Simulation summary

amorphous In-Ga oxide (In:Ga = 1:5), Ga atom (neighbours O at 1.82, 1.85, 1.90 and 1.90 Å; nearest metal Ga at 3.11 Å; 2.47 Å from the defect) at interstitial H (charge +1; as a hydroxyl; nearest metals Ga at 2.3 Å, Ga at 2.5 Å, Ga at 2.6 Å, Ga at 3.0 Å and Ga at 3.2 Å) by r2SCAN ΔSCF (remark: not checked against measurements; a learned potential made the glass; without the cell's charged background, about 0.2 eV higher per unit of positive charge) → Ga 2p core-level binding energy shift relative to the Ga average in the defect-free film 0.29 eV
wurtzite gallium mononitride [P6_3mc], vacancy-In pair (Va(N)–In(Ga)), charge +3, atom: Ga with 3 N at 1.87 to 1.88 Å, 2.3 Å from the defect by PBEsol ΔSCF on r2SCAN geometries (remark: such values missed their lab check, which had only other elements) → binding-energy shift of the Ga 2p photoemission peak from its position in the defect-free material 1.87 eV
amorphous In-Ga-Zn oxide (In:Ga:Zn = 1:2:1), Ga atom (neighbours O at 1.83, 1.83, 1.87 and 1.90 Å; nearest metal Ga at 3.10 Å), defect-free, quenched sample 5 by HSE06 ΔSCF on r2SCAN geometries (remark: not checked against measurements; a learned potential made the glass) → Ga 2p core-level binding energy shift relative to the Ga average in the defect-free film 0.20 eV
amorphous Ga2O3, nearest metal to an H on metal at interstitial H (charge -1) by HSE06 ΔSCF on r2SCAN geometries (remark: not checked against measurements; a learned potential made the glass; without the cell's charged background, about 0.2 eV higher per unit of positive charge; some sites aren't minima in HSE06; some sites include a lasting rearrangement of the glass; most sites probably have a lower form) → Ga 2p core-level shift (CLS) averaged over 33 Ga sites and referenced to the mean Ga binding energy in the defect-free film -0.41 eV, lower end of the range of Ga 2p binding-energy shifts ΔEb at 33 Ga sites (zero at the Ga mean of the film without defects) -0.92 eV, Ga 2p binding energy minus its mean over Ga atoms in the defect-free film, highest of 33 sites where the atom in question is Ga 0.11 eV, mean Ga 2p binding-energy shift of the 18 sites coordinated by 3 O and 1 H, referenced to the mean for Ga in the defect-free film -0.34 eV, mean Ga 2p binding-energy shift of the 12 sites coordinated by 4 O and 1 H, referenced to the mean for Ga in the defect-free film -0.50 eV, mean Ga 2p binding-energy shift of the 3 sites coordinated by 5 O and 1 H, referenced to the mean for Ga in the defect-free film -0.55 eV
amorphous In-Ga-Zn-O (In:Ga:Zn = 4:2:3), nearest metal to an H on metal at an O vacancy holding one H (charge -1; with two electrons trapped on metals) by HSE06 ΔSCF on r2SCAN geometries (remark: not checked against measurements; a learned potential made the glass; without the cell's charged background, about 0.2 eV higher per unit of positive charge; some sites may ionize in a larger cell; some sites include a lasting rearrangement of the glass; most sites are probably less stable than at charge +1) → Ga 2p core-level shift (CLS) averaged over 8 Ga sites and referenced to the mean Ga binding energy in the defect-free film 0.04 eV, lower end of the range of Ga 2p binding-energy shifts ΔEb at 8 Ga sites (zero at the Ga mean of the film without defects) -0.57 eV, Ga 2p binding energy minus its mean over Ga atoms in the defect-free film, highest of 8 sites where the atom in question is Ga 0.22 eV
amorphous gallium zinc oxide with an atomic Ga:Zn ratio of 2:1, Ga atom (neighbours O at 1.83, 1.85 and 1.95 Å; H at 1.52 Å; nearest metal Ga at 2.72 Å; 1.52 Å from the defect) at an O vacancy holding one H (charge -1; as H on metal; the missing O was bonded to 3 Ga; nearest metals Ga at 1.6 Å, Ga at 1.7 Å, Ga at 2.2 Å, Zn at 3.3 Å and Ga at 3.5 Å) by LAK ΔSCF on r2SCAN geometries (remark: not checked against measurements; a learned potential made the glass; metals trap two of the electrons; without the cell's charged background, about 0.2 eV higher per unit of positive charge) → Ga 2p core-level binding energy shift relative to the Ga average in the defect-free film -0.52 eV
amorphous In-Ga-Zn-O (In:Ga:Zn = 3:1:1), Ga atom (with a share of the trapped electrons; neighbours O at 1.86, 1.90 and 1.92 Å; nearest metal In at 2.66 Å; 1.82 Å from the defect) at an O vacancy (charge 0; the missing O was bonded to 2 In and 1 Ga; nearest metals In at 1.4 Å, Ga at 1.8 Å, In at 2.9 Å, In at 3.3 Å and Zn at 3.5 Å) by r2SCAN ΔSCF (remark: not checked against measurements; a learned potential made the glass; includes a lasting rearrangement of the glass) → Ga 2p core-level binding energy shift relative to the Ga average in the defect-free film 0.02 eV
amorphous indium gallium oxide with an atomic In:Ga ratio of 1:2, metal with a share of the trapped electrons at an O vacancy holding one H (charge -1; with two electrons trapped on metals) by r2SCAN ΔSCF (remark: not checked against measurements; a learned potential made the glass; without the cell's charged background, about 0.2 eV higher per unit of positive charge; some sites aren't minima in HSE06; some sites include a lasting rearrangement of the glass; most sites are probably less stable than at charge +1) → Ga 2p core-level shift (CLS) averaged over 17 Ga sites and referenced to the mean Ga binding energy in the defect-free film -0.52 eV, lower end of the range of Ga 2p binding-energy shifts ΔEb at 17 Ga sites (zero at the Ga mean of the film without defects) -0.85 eV, Ga 2p binding energy minus its mean over Ga atoms in the defect-free film, highest of 17 sites where the atom in question is Ga -0.07 eV
bilayer of a-HfO2 on top of a-In3GaZn2O8, Ga atom (bonded to 4 O at 1.80 to 1.93 Å; 3.7 Å from the defect's centre; 0.9 Å into the amorphous HfO2 from the interface) at N on O's site with added H (charge +6; 1.2 Å into the amorphous In3GaZn2O8 from the interface) in a stack by HSE06 ΔSCF (remark: atoms' shifts narrowly missed their lab check; one small model of the interface; includes a wider rearrangement of the stack; atoms move off their sites) → Ga 2p core-level shift relative to the same atom in the defect-free structure 1.14 eV
3C-gallium monophosphide, Sn incorporated on the P sublattice (Sn(P)), charge -1, atom: Ga with 3 P at 2.36 Å and 1 Sn at 2.50 Å, 2.5 Å from the defect by HSE06 ΔSCF on r2SCAN geometries (remark: such values missed their lab check, which had only other elements; one k-point can split like atoms by about 0.3 eV) → binding-energy shift of the Ga 2p photoemission peak from its position in the defect-free material -0.82 eV
amorphous Ga-Zn oxide (Ga:Zn = 1:1), Ga atom (with a share of the trapped electrons; neighbours O at 1.85, 1.96 and 2.06 Å; nearest metal Ga at 2.49 Å; 1.22 Å from the defect) at an O vacancy (charge 0; the missing O was bonded to 2 Ga and 2 Zn; nearest metals Ga at 1.2 Å, Ga at 1.6 Å, Zn at 2.4 Å, Zn at 2.4 Å and Zn at 3.4 Å) by LAK ΔSCF on r2SCAN geometries (remark: not checked against measurements; a learned potential made the glass) → Ga 2p core-level binding energy shift relative to the Ga average in the defect-free film -0.02 eV
amorphous In-Ga-Zn-O (In:Ga:Zn = 1:4:1), Ga atom (neighbours O at 1.83, 1.83, 1.86 and 1.97 Å; nearest metal Zn at 3.08 Å; 2.37 Å from the defect) at interstitial H (charge +1; as a hydroxyl; nearest metals Ga at 2.4 Å, Ga at 2.4 Å, Ga at 2.7 Å, In at 3.1 Å and Ga at 3.1 Å) by r2SCAN ΔSCF (remark: not checked against measurements; a learned potential made the glass; without the cell's charged background, about 0.2 eV higher per unit of positive charge) → Ga 2p core-level binding energy shift relative to the Ga average in the defect-free film 0.37 eV
amorphous Ga-Zn oxide (Ga:Zn = 5:1), Ga atom (neighbours O at 1.81, 1.85 and 1.85 Å; H at 1.62 Å; nearest metal Ga at 3.09 Å; 1.62 Å from the defect) at an O vacancy holding two H (charge 0; as two H on metals; the missing O was bonded to 3 Ga; nearest metals Ga at 1.8 Å, Ga at 2.1 Å, Ga at 2.2 Å, Ga at 3.1 Å and Zn at 3.4 Å) by LAK ΔSCF on r2SCAN geometries (remark: not checked against measurements; a learned potential made the glass) → Ga 2p core-level binding energy shift relative to the Ga average in the defect-free film -0.22 eV
amorphous gallium zinc oxide with an atomic Ga:Zn ratio of 1:2, Ga atom (neighbours O at 1.83, 1.83, 1.84 and 1.92 Å; nearest metal Zn at 3.05 Å), defect-free, quenched sample 3 by LAK ΔSCF on r2SCAN geometries (remark: not checked against measurements; a learned potential made the glass) → Ga 2p core-level binding energy shift relative to the Ga average in the defect-free film -0.34 eV
amorphous In-Ga-Zn-O (In:Ga:Zn = 1:3:2), Ga atom (neighbours O at 1.84, 1.88, 2.05 and 2.08 Å; H at 1.63 Å; nearest metal Zn at 2.89 Å; 1.63 Å from the defect) at an O vacancy holding two H (charge 0; as two H on metals; the missing O was bonded to 2 Ga and 2 Zn; nearest metals Zn at 1.9 Å, Ga at 2.0 Å, Ga at 2.1 Å, Zn at 2.4 Å and Zn at 3.4 Å) by LAK ΔSCF on r2SCAN geometries (remark: not checked against measurements; a learned potential made the glass) → Ga 2p core-level binding energy shift relative to the Ga average in the defect-free film -0.08 eV
a-InGaZnO4 at a low density of 4.75 g/cm³, Ga atom (with a share of the trapped electrons; neighbours O at 1.85, 1.97, 2.06 and 2.27 Å; nearest metal Zn at 2.74 Å; 1.43 Å from the defect) at an O vacancy (charge 0; the missing O was bonded to 2 In and 1 Ga; nearest metals Ga at 1.4 Å, In at 2.0 Å, In at 2.0 Å, Ga at 3.1 Å and Zn at 3.1 Å) by r2SCAN ΔSCF (remark: not checked against measurements; a learned potential made the glass) → Ga 2p core-level binding energy shift relative to the Ga average in the defect-free film -0.75 eV